Simulation summary

r2SCAN gives hcp Co in P63/mmc, #194 a mean linear CTE at 300 K of 15.4 ppm/K, a full-QHA average linear expansion coefficient α at 300 K of 17.4 ppm/K, an electronic contribution to the thermal expansion coefficient of 0.2 ppm/K, an average Gruneisen parameter at 300 K of 2.80, a thermal pressure coefficient γV at 300 K of 10.3 MPa/K and a zero-point volume expansion of 0.66 % of volume. In experiments on it, the linear thermal expansion coefficient is 12.3 10⁻⁶/K (hcp) and the Grüneisen parameter is 1.87 (298 K, from expansion, compressibility and heat capacity).
HSE06 + spin-orbit coupling gives p-type carriers in Ca3BO3As in P63/mmc, #194 a max. power factor/τ (T = 300 K) of 12 ×10¹⁰ W/(m K² s), a max. power factor/τ (T = 600 K) of 33 ×10¹⁰ W/(m K² s) and a max. power factor/τ (T = 900 K) of 48 ×10¹⁰ W/(m K² s).